| compound | symmetry | case | theory | remark | result |
|---|---|---|---|---|---|
| Co3Ni7 | Amm2 | +2% uniaxial strain along [100], other dimensions held | EAM (force field) | - | energy relative to the unstrained structure 5.209 meV atom⁻¹; applied uniaxial stress (σ > 0 for tension) 7.613 GPa |
| Na2MnSnSe4 | #82 | -1.2% uniaxial strain along [001] | PET-OMat-S (machine-learned potential) | doubtful: it relaxed to a cell whose proportions differ from the given one's by over 8% | energy relative to the unstrained structure 0.067 meV atom⁻¹; applied uniaxial stress (σ > 0 for tension) -0.056 GPa |
| stannite Cu2ZnGeTe4 | - | -0.5% biaxial strain in the (110) plane | N12 | - | energy relative to the unstrained structure 0.526 meV atom⁻¹; mean biaxial stress (tension positive) -0.488 GPa |
| PdPt4Ni3 | #139 | +1.5% biaxial strain in the (110) plane | EAM (force field) | - | energy relative to the unstrained structure 5.305 meV atom⁻¹; mean biaxial stress (tension positive) 4.274 GPa |
| theta-Al2Cu | #140 | -1.5% uniaxial strain along [100] | PET-OMAD-S (machine-learned potential) | - | energy relative to the unstrained structure 1.003 meV atom⁻¹; applied uniaxial stress (σ > 0 for tension) -1.467 GPa |
| Fe2CoPd9 | #123 | +2.25% shear strain between [001] and [100] | SevenNet-l3i5 (machine-learned potential) | - | energy relative to the unstrained structure 2.351 meV atom⁻¹; τ_shear 2.266 GPa |
| tetragonal silicon disulfide | #122 | +1.2% shear strain between [110] and [001] | DFT-PBEsol | - | energy relative to the unstrained structure 0.313 meV atom⁻¹; τ_shear 0.386 GPa |
| cesium hexafluororhenate(IV) | #164 | +1.5% biaxial strain in the (0001) plane | CHGNet 0.3.0 (machine-learned potential) | - | energy relative to the unstrained structure 0.908 meV atom⁻¹; mean biaxial stress (tension positive) 0.457 GPa |
| MgLaNi4 | F-43m | +3% biaxial strain in the (001) plane | PET-OMAD-S (machine-learned potential) | - | energy relative to the unstrained structure 11.38 meV atom⁻¹; mean biaxial stress (tension positive) 4.035 GPa |
| In2HfSiO7 | Cm | +1.6% uniaxial strain along [001], other dimensions held | PET-OMAD-S (machine-learned potential) | - | energy relative to the unstrained structure 1.703 meV atom⁻¹; applied uniaxial stress (σ > 0 for tension) 2.509 GPa |
| MnCo2Ge | #225 | -2% biaxial strain in the (111) plane | SevenNet-0 (machine-learned potential) | - | energy relative to the unstrained structure 6.557 meV atom⁻¹; mean biaxial stress (tension positive) -4.844 GPa |
| C3Si | #51 | +3% biaxial strain in the (001) plane | rSCAN | - | energy relative to the unstrained structure 25.05 meV atom⁻¹; mean biaxial stress (tension positive) 17.11 GPa |
| LiAs3O8 | C2/m | -3% biaxial strain in the (001) plane | DFT-PBEsol | doubtful: two programs disagree under PBEsol | energy relative to the unstrained structure 16.13 meV atom⁻¹ |
| FePd6Ni2 | Fmmm | +1.2% biaxial strain in the (001) plane | EAM (force field) | - | energy relative to the unstrained structure 1.673 meV atom⁻¹; mean biaxial stress (tension positive) 1.550 GPa |
| CaS2C2O6F6 | R-3 | +2.4% biaxial strain in the (0001) plane, other dimensions held | r²SCAN+D3(BJ) | doubtful: the pseudopotential, basis or grid may have caused an error | energy relative to the unstrained structure -0.879 meV atom⁻¹; mean biaxial stress (tension positive) 0.302 GPa |
| Co7Al | #225 | +1.5% biaxial strain in the (001) plane | DFT-PBEsol | - | energy relative to the unstrained structure 3.021 meV atom⁻¹; mean biaxial stress (tension positive) 2.755 GPa |
| Pb3Ge2Sn | #119 | -0.75% biaxial strain in the (001) plane | PET-MAD-S 1.6 (machine-learned potential) | - | energy relative to the unstrained structure 0.682 meV atom⁻¹; mean biaxial stress (tension positive) -0.428 GPa |
| PdSn4 | #68 | +1% uniaxial strain along [100] | MS1 | - | energy relative to the unstrained structure 0.639 meV atom⁻¹; applied uniaxial stress (σ > 0 for tension) 0.954 GPa |
| ordered In0.5Ga0.5Se0.25Te0.75 | #160 | -3.6% biaxial strain in the (0001) plane | SevenNet-l3i5 (machine-learned potential) | - | energy relative to the unstrained structure 14.62 meV atom⁻¹; mean biaxial stress (tension positive) -2.396 GPa |
| ScAg5As | #123 | +1% biaxial strain in the (001) plane | SevenNet-l3i5 (machine-learned potential) | - | energy relative to the unstrained structure 0.764 meV atom⁻¹; mean biaxial stress (tension positive) 0.605 GPa |
| V7Cr6 | R-3m | +1.5% biaxial strain in the (0001) plane | DFT (r2SCAN) | - | energy relative to the unstrained structure 4.932 meV atom⁻¹; mean biaxial stress (tension positive) 4.546 GPa |
| SrAg3Al2 | #191 | -3% uniaxial strain along [0001] | hybrid DFT (HSE06) | doubtful | energy relative to the unstrained structure 6.424 meV atom⁻¹ |
| ordered Mg0.25Hg0.75S | #160 | +1% uniaxial strain along [1-100] | DFT-PBEsol | - | energy relative to the unstrained structure 0.340 meV atom⁻¹; applied uniaxial stress (σ > 0 for tension) 0.463 GPa |
| Cs2LiYI6 | #225 | -1% uniaxial strain along [110] | DFT (r2SCAN) | - | energy relative to the unstrained structure 0.320 meV atom⁻¹; applied uniaxial stress (σ > 0 for tension) -0.231 GPa |
| FeCoPtNi | P2/m | +2% biaxial strain in the (100) plane | PET-OMat-S (machine-learned potential) | - | energy relative to the unstrained structure 11.01 meV atom⁻¹; mean biaxial stress (tension positive) 6.796 GPa |
| ordered PbS0.25Se0.5Te0.25 | #12 | +0.75% biaxial strain in the (001) plane | GFN1-xTB (tight binding) | - | energy relative to the unstrained structure 1.349 meV atom⁻¹; mean biaxial stress (tension positive) 1.099 GPa |
| B2PAs | #156 | +1.2% biaxial strain in the (0001) plane | PET-OMat-S (machine-learned potential) | - | energy relative to the unstrained structure 4.350 meV atom⁻¹; mean biaxial stress (tension positive) 4.409 GPa |
| Na2SeS | P63mc | -0.8% biaxial strain in the (10-10) plane | DFT-PBEsol | - | energy relative to the unstrained structure 0.588 meV atom⁻¹; mean biaxial stress (tension positive) -0.374 GPa |
| SiSe2 | P-3m1 | +2.25% biaxial strain in the (0001) plane | DFT (LDA) | - | energy relative to the unstrained structure 12.06 meV atom⁻¹; mean biaxial stress (tension positive) 4.034 GPa |
| Ga2TeSe2 | #1 | +2.4% biaxial strain in the (001) plane, other dimensions held | SevenNet-l3i5+D3(BJ) (machine-learned potential) | - | energy relative to the unstrained structure 7.404 meV atom⁻¹; mean biaxial stress (tension positive) 1.720 GPa |
| ilmenite-type CuVO3 | R-3 | +4.5% uniaxial strain along [0001] | BLYP | - | energy relative to the unstrained structure 7.090 meV atom⁻¹; applied uniaxial stress (σ > 0 for tension) 5.399 GPa |
| Sr7In3O2 | Cmmm | -1% uniaxial strain along [100] | MACE-MPA-0 (machine-learned potential) | - | energy relative to the unstrained structure 0.404 meV atom⁻¹; applied uniaxial stress (σ > 0 for tension) -0.450 GPa |